Relaxed structures from a DFT study of interstitial H near the interface of amorphous HfO2 on amorphous In2O3

They can include metastable forms and reference structures, such as a clean host or a free molecule. Learned potentials proposed many of the starting structures, and made any amorphous part.

A periodic cell (HHf80In104O316, charge -1), relaxed in HSE06:
501
Lattice="11 11 0 -11 11 0 0 0 26.2338" pbc="T T T"
O -0.128 20.531 0.052
Hf 7.688 8.15 0.243
O -1.475 7.203 0.293
Hf -3.278 8.147 0.254
O -5.229 9.486 0.308
O 5.752 9.46 0.318
O -1.506 18.194 0.298
O 0.02 4.577 0.394
Hf -5.43 5.533 0.375
O -0.032 15.562 0.447
Hf -5.341 16.485 0.369
In 1.835 5.699 0.458
O 3.941 6.43 0.475
O 3.863 17.471 0.54
In -1.19 11.25 0.632
In 9.823 11.271 0.626
O -9.957 11.887 0.572
O 1.031 11.87 0.575
In 1.769 16.698 0.597
O -3.288 11.894 0.746
O 7.728 11.869 0.745
O 2.711 3.709 0.99
O 2.699 14.693 1.005
O -8.272 9.735 1.112
O 2.712 9.733 1.059
In 4.144 8.293 1.32
In -6.784 8.334 1.372
In -5.289 11.372 1.412
In 5.713 11.358 1.417
In 0.751 13.909 1.435
In 0.763 2.951 1.454
O -4.467 7.137 1.635
O 6.599 7.074 1.624
O -7.234 12.315 1.614
O 3.766 12.3 1.621
O -2.34 9.374 1.683
O 8.643 9.362 1.691
O -1.092 1.99 1.906
In -0.244 8.315 1.888
O -1.103 12.967 1.916
In -0.29 19.353 1.929
O 1.557 7.22 1.992
In -3.06 13.865 2.062
In 7.945 13.872 2.058
O 5.562 15.637 2.14
O 1.485 18.252 2.083
O -5.421 15.618 2.154
In 2.097 11.171 2.442
In -8.9 11.188 2.461
O -4.893 13.042 2.639
O 6.107 13.05 2.618
In -6.813 14.104 2.707
In 4.186 14.099 2.707
O 1.004 4.76 2.927
O 1.02 15.771 2.919
O -2.709 4.725 3.014
O 0.246 10.126 3.071
O -2.708 15.698 3.07
O 0.214 21.184 3.116
O -5.335 10.224 3.244
O 1.358 1.974 3.307
O -6.805 7.603 3.343
O 4.206 7.6 3.302
O 5.677 10.239 3.261
O 1.352 12.963 3.304
In -4.418 5.928 3.446
In -3.495 9.239 3.356
In 7.509 9.234 3.372
In -4.417 16.928 3.453
In -0.824 16.335 3.647
In -0.836 5.322 3.652
In 2.356 6.449 3.747
O -0.92 7.422 3.72
O -0.979 18.43 3.733
In 2.355 17.473 3.795
In -0.716 1.426 3.93
In -0.713 12.45 3.944
O -2.739 13.009 4.096
O 8.256 13.013 4.084
O 3.473 4.553 4.175
O 3.478 15.546 4.18
O -3.77 7.587 4.45
O 7.188 7.595 4.475
O -8.297 10.578 4.478
O 2.702 10.566 4.474
In -4.643 11.978 4.548
In 6.358 11.981 4.545
O -6.653 13.065 4.628
O 4.353 13.054 4.627
In 1.562 3.632 4.688
In 1.57 14.63 4.681
O -0.578 3.407 4.764
In -6.766 9.08 4.831
In 4.243 9.067 4.808
O -0.566 14.426 4.764
O -3.063 10.46 4.946
O 7.943 10.466 4.955
In 0.835 9.595 5.053
In 0.841 20.633 5.096
O 2.254 8.022 5.252
O 2.247 19.048 5.301
O -4.586 5.04 5.397
O -4.585 16.048 5.407
In -2.661 3.566 5.544
In -2.674 14.593 5.517
O 1.238 5.589 5.593
In -2.009 7.507 5.617
O 1.252 16.59 5.599
In -2.026 18.514 5.628
O -0.284 0.473 5.702
O -1.749 5.479 5.711
O -0.271 11.454 5.684
O -1.741 16.489 5.719
In -6.196 14.763 5.799
In 4.802 14.757 5.798
O 5.138 10.745 6.107
O -5.858 10.754 6.097
In -7.77 11.921 6.08
In 3.227 11.903 6.082
O -4.309 13.437 6.162
O 6.694 13.425 6.17
O 1.829 2.576 6.446
O -0.609 8.862 6.447
O 1.827 13.563 6.441
O -0.615 19.869 6.464
O -6.318 7.961 6.575
O 4.667 7.957 6.57
In -1.962 10.519 6.665
In 9.028 10.526 6.683
In 2.592 6.702 6.969
In 2.591 17.698 6.996
In -0.238 4.931 7.091
In -4.988 6.35 7.122
In 6.011 6.359 7.131
In -0.242 15.93 7.098
O 4.168 5.235 7.21
O -3.375 7.853 7.162
O 7.621 7.867 7.171
O 4.166 16.233 7.211
O -1.358 3.078 7.43
O -6.757 13.369 7.425
O 4.238 13.366 7.417
O -1.351 14.07 7.427
In 0.367 1.545 7.544
O -9.058 10.91 7.47
O 1.942 10.905 7.498
In 0.367 12.539 7.545
In -5.204 9.33 7.806
In 5.777 9.333 7.809
In -4.968 12.334 7.752
In 6.022 12.331 7.762
O -3.548 10.752 8.032
O 7.444 10.753 8.053
O 1.573 5 8.177
O 1.561 15.988 8.194
O -0.902 6.419 8.399
O -0.815 11.027 8.395
O 10.183 11.039 8.403
O -0.908 17.415 8.414
In 2.959 3.575 8.516
O -3.757 5.126 8.548
O 1.667 7.625 8.543
In 2.945 14.557 8.511
O -3.751 16.14 8.549
In 0.362 9.186 8.613
O 1.654 18.605 8.565
In 0.358 20.182 8.602
O -6.218 10.931 8.881
O 4.767 10.933 8.894
O -5.079 7.652 9.043
In -2.747 7.1 9.052
O 5.927 7.666 9.054
In -2.746 18.118 9.06
O 1.563 2.1 9.355
In -2.276 3.4 9.359
O 1.554 13.089 9.372
In -2.278 14.389 9.352
In -8.257 11.28 9.459
In 2.726 11.262 9.486
O -4.348 13.365 9.468
O 6.638 13.358 9.48
O -1.447 8.811 9.736
O -1.438 19.825 9.744
In 0.721 6.026 9.801
In 0.7 17.013 9.826
O -0.496 4.237 9.94
In -2.301 10.726 10.047
O -0.509 15.226 9.953
In 8.695 10.735 10.056
In -4.976 15.429 10.096
In 6.017 15.414 10.102
O 4.04 4.081 10.179
O -9.47 9.867 10.228
O 4.028 15.058 10.175
O 1.49 9.874 10.292
O -1.699 12.681 10.63
O 9.299 12.694 10.631
In -5.303 11.831 10.69
In 5.684 11.827 10.703
O -4.245 10.035 10.788
O 6.736 10.031 10.813
In 0.474 2.886 11.137
O -3.192 7.174 11.091
In -5.325 7.869 11.091
In 5.693 7.93 11.114
O -3.164 18.217 11.1
O -3.201 4.151 11.228
O 3.599 7.382 11.176
O -7.266 11.926 11.212
O 3.723 11.876 11.243
In 0.455 13.873 11.157
O -3.203 15.148 11.234
O 3.582 18.335 11.193
O 1.629 4.83 11.525
O 0.44 7.211 11.519
O 0.446 18.212 11.545
O 1.588 15.801 11.57
O -5.324 5.757 11.703
O 5.703 5.805 11.672
In -1.442 8.084 11.813
In 2.086 8.597 11.841
In -1.414 19.127 11.833
In 2.083 19.608 11.799
In 3.637 5.362 11.933
In 3.601 16.306 11.928
O -2.014 10.031 12.282
O 8.982 10.077 12.275
O -4.319 12.258 12.446
In -2.642 13.534 12.42
In 8.355 13.548 12.417
O 6.675 12.278 12.45
In -3.43 16.726 12.703
O 1.24 1.849 12.801
O -0.762 3.607 12.834
In -3.457 5.689 12.76
O 1.208 12.776 12.814
In 3.261 12.92 12.931
In -7.709 12.999 12.892
O -0.771 14.575 12.854
In 0.164 5.51 13.04
O -5.047 8.566 13.069
O 6.004 8.588 13.128
In -3.981 10.306 13.069
In 7.039 10.344 13.113
O -6.56 14.626 13.103
O 4.391 14.569 13.119
In 0.137 16.495 13.11
O 0.832 20.71 13.053
O -1.645 6.545 13.225
O 0.803 9.492 13.234
O -1.639 17.58 13.245
O -7.678 8.821 13.576
O 3.36 8.761 13.619
In -0.776 10.574 13.87
In 10.229 10.644 13.857
O -1.686 12.441 13.987
O 9.284 12.521 14.017
O 3.954 5.978 14.081
O 7.219 14.627 14.143
O 3.833 16.913 14.087
O -3.754 14.554 14.153
O 1.399 4.203 14.329
O 1.317 15.151 14.4
O -4.641 6.153 14.52
O 3.704 11.736 14.536
O -7.256 11.806 14.497
O -4.496 17.138 14.528
Hf 0.203 2.621 14.565
Hf -6.299 7.79 14.565
In -8.779 10.292 14.553
Hf 0.194 13.518 14.579
Hf 4.804 7.867 14.682
In 2.242 10.139 14.682
O 0.705 6.607 14.818
Hf -5.643 15.281 14.793
Hf 5.294 15.271 14.792
O 0.683 17.611 14.884
O -1.828 9.1 15.024
O -1.78 20.185 14.998
O -3.989 11.2 15.077
O 6.965 11.233 15.106
O 0.555 0.573 15.205
O 0.596 11.422 15.273
Hf 2.414 5.597 15.484
Hf -3.054 13.124 15.544
Hf 2.329 16.565 15.533
Hf 7.954 13.196 15.572
O -1.347 14.386 15.632
O -1.329 3.54 15.663
O -4.834 8.431 15.835
O 1.187 19.951 15.836
O 3.568 3.922 15.919
Hf -0.444 7.823 15.924
O 6.445 8.403 15.943
O 3.517 14.855 15.919
O -2.037 6.303 16.043
Hf -0.514 18.885 15.992
O 1.366 8.732 16.09
O 4.026 9.686 16.116
O -5.122 13.527 16.144
O -1.78 17.056 16.082
O -7.225 9.831 16.209
Hf -6.119 11.593 16.198
Hf 4.943 11.583 16.162
O 5.878 13.552 16.159
O 3.59 7.132 16.293
O 3.399 18.198 16.262
Hf -3.703 17.706 16.431
Hf -3.928 6.819 16.48
O 0.958 2.492 16.578
Hf -2.867 10.074 16.581
O -1.823 11.795 16.589
O 9.081 11.848 16.608
O 0.898 13.392 16.626
Hf 8.14 10.027 16.656
O -5.188 16.248 16.684
O 5.676 16.28 16.704
Hf -1.667 4.699 17.248
O 1.685 5.134 17.305
Hf -8.471 8.724 17.288
O -0.759 9.619 17.268
Hf -1.602 15.466 17.272
O -0.76 20.808 17.318
Hf 0.131 0.738 17.406
Hf 2.838 8.648 17.428
O 1.705 16.069 17.387
O -2.371 19.073 17.365
O -3.028 3.215 17.452
O -4.738 10.707 17.453
O 6.264 10.686 17.483
Hf 0.188 11.599 17.467
O 3.619 12.159 17.532
O -3.019 14.049 17.471
Hf 2.552 3.209 17.619
O -7.365 12.224 17.582
Hf 2.544 14.122 17.601
O -3.021 8.316 17.689
O -0.263 7.018 17.857
O 0.442 18.432 17.925
Hf -4.738 14.909 18.017
Hf 6.205 14.958 18.03
O -9.423 10.454 18.057
O 1.696 10.268 18.201
O -3.415 5.605 18.291
O -3.277 16.503 18.254
O -6.575 14.382 18.563
O 4.371 14.369 18.586
O -0.449 4.346 18.741
O -0.393 15.393 18.806
O 2.506 7.22 18.938
O 8.241 10.134 18.939
O -2.625 10.362 18.904
O 1.53 1.794 18.977
Hf -1.159 8.625 19.011
O 1.536 12.68 18.973
Hf -0.978 19.649 19.015
O -0.921 1.488 19.056
O -0.873 12.498 19.062
Hf 0.992 5.88 19.164
O 6.045 7.792 19.195
O -7.684 9.126 19.192
O 3.986 9.293 19.193
Hf -4.529 9.734 19.173
Hf 6.199 9.816 19.259
Hf 1.134 16.849 19.287
O -5.188 7.866 19.352
Hf -8.062 11.269 19.4
Hf 3 11.302 19.461
O 3.047 17.35 19.531
O 2.141 4.117 19.575
O 2.097 14.937 19.629
H 4.138 5.689 19.704
O -6.011 10.908 19.886
O 5.063 11.361 19.869
O -1.965 18.2 19.971
Hf 0.221 2.951 20.115
O -2.192 7.317 20.057
Hf 0.243 13.922 20.134
O -4.776 15.409 20.098
O 6.053 15.478 20.105
Hf -3.82 17.384 20.183
Hf -3.971 6.401 20.253
Hf 4.016 7.498 20.309
O 0.268 7.549 20.413
O -0.562 10.003 20.381
Hf 8.901 11.576 20.425
O -0.571 21.03 20.415
Hf -7.056 7.707 20.508
Hf -2.069 11.617 20.471
Hf 4.016 14.707 20.539
Hf -6.874 14.803 20.496
O 0.455 18.607 20.499
O -3.797 12.818 20.657
O 7.242 12.86 20.712
O -7.369 12.789 20.855
O 3.478 12.834 20.985
O 0.21 4.984 21.113
O -3.896 10.246 21.122
O 6.988 10.261 21.164
O 1.965 10.715 21.224
O -9.066 10.788 21.215
O 0.273 15.991 21.153
O -1.375 2.462 21.339
O -2.613 5.163 21.3
O -1.422 13.501 21.342
O 5.515 6.756 21.433
O -2.557 16.167 21.368
O -5.599 6.729 21.516
Hf -5.399 11.863 21.575
Hf 0.832 9.095 21.687
Hf 5.659 11.902 21.697
Hf -1.186 6.58 21.844
O 2.754 7.984 21.812
Hf 0.839 20.177 21.792
Hf -3.564 14.532 21.859
Hf 7.415 14.553 21.894
Hf -1.115 17.581 21.869
O 1.12 2.564 21.969
O 3.178 4.795 21.971
O 1.038 13.508 22.035
O 3.169 15.781 21.995
O 2.732 19.131 22.046
O -3.193 18.625 22.07
O -3.25 7.587 22.163
O -5.637 13.916 22.174
O 5.354 13.922 22.209
O -1.754 11.18 22.441
O 9.203 11.179 22.407
O -1.022 8.556 22.651
O -6.755 10.969 22.749
O -1 19.566 22.679
O 4.249 10.948 22.752
Hf -8.511 12.15 22.787
Hf 2.465 12.105 22.83
Hf 1.289 4.519 22.921
Hf -3.008 9.591 22.928
Hf 8.012 9.576 22.922
O 0.705 6.577 23.017
Hf 1.286 15.497 22.993
O 0.702 17.542 23.106
O -4.596 4.868 23.209
O -4.58 15.851 23.191
Hf -0.778 1.814 23.269
Hf 6.401 6.868 23.35
Hf -0.787 12.826 23.304
Hf -4.649 6.884 23.428
O -2.796 2.833 23.549
O -2.803 13.821 23.549
Hf 4.406 4.44 23.623
O -4.249 11.374 23.584
O 6.754 11.379 23.601
O -4.902 8.907 23.682
O 6.144 8.887 23.698
O 1.168 9.08 23.749
O -10.197 11.619 23.738
Hf 4.386 15.435 23.652
O 4.48 6.502 23.849
O 0.794 11.63 23.847
O 2.996 13.845 23.84
O -7.991 13.867 23.826
O -1.647 6.264 23.947
Hf 2.581 7.354 23.892
O -1.688 17.295 23.949
O 1.121 20.069 23.877
O -0.231 3.687 23.96
O -0.265 14.707 24.005
O 4.457 17.483 23.983
Hf 2.548 18.341 24.026
O 2.444 5.282 24.458
O 2.44 16.242 24.508
Hf 4.996 10.333 24.576
Hf -6.018 10.362 24.572
Hf -0.549 7.915 24.678
Hf -0.566 18.923 24.728
O -2.448 9.029 24.829
O 8.57 9.057 24.836
O 3.472 8.948 24.875
O -7.534 8.967 24.942
O -7.886 11.503 24.869
O 3.136 11.484 24.879
O 9.373 12.171 25.03
O -1.645 12.188 25.06
Hf -3.582 12.801 25.124
Hf 7.438 12.79 25.139
In -1.559 4.704 25.323
O -4.14 6.599 25.412
In -1.59 15.753 25.352
O -4.146 17.612 25.372
O 1.251 7.367 25.52
Hf 1.736 10.164 25.501
O -6.018 14.933 25.504
O 4.977 14.933 25.533
Hf -9.244 10.179 25.562
O -5.537 12.169 25.629
O 5.475 12.155 25.64
O 1.209 18.32 25.61
In -7.448 13.293 25.889
In 3.556 13.277 25.903
O -3.128 3.609 26.214
O -0.134 9.524 26.225
O -3.187 14.661 26.228
